tantalum tungsten molybdenum nitride (TaWMoN3) [R3], +1.5% (0001) biaxial strain by DFT-PBE => lattice constant a 5.105 Å, lattice constant c 8.537 Å, density 13.00 g/cm³, mean distance to the nearest neighbour 2.208 Å, shortest distance from N to its first shell of neighbours 2.203 Å, longest distance from N to its first shell of neighbours 2.228 Å
Hf2GeSiO8 [I-4], +3% uniaxial strain along [100] by DFT-PBEsol => hole mass (harmonic mean over directions) 1.299 m_e, energy relative to the unstrained cell 8.360 meV/atom, uniaxial stress, positive in tension 9.210 GPa